Simulation summary

When BaSbH (space group No. 44) is calculated with r2SCAN+rVV10, the net magnetization is 0.0 μ_B/atom.
When tetragonal cesium azide is calculated with r²SCAN, the net magnetization is 0.0 μ_B/atom.